Calculated properties

At the r²SCAN+U level, UWO6 (No. 148) shows a net magnetic moment μ of 0.00 μ_B/atom.